Computed values

the aqueous conversion of [Zr(C2H3O2)(OH)(H2O)6]²⁺ (dodecahedral, singlet, ligand bound by 1 carboxyl O) to [Zr(C2H3O2)(OH)(H2O)4]²⁺ (pentagonal bipyramidal, singlet, ligand bound by 2 carboxyl O) (balanced by liquid water; ligand, in any protonation state: acetate) was studied in PBE0-D3(BJ)/SMD//B3LYP-D4 with no outer waters (remark: not checked against measurements), where its standard ΔG at 25 °C equals -24.4 kJ mol⁻¹.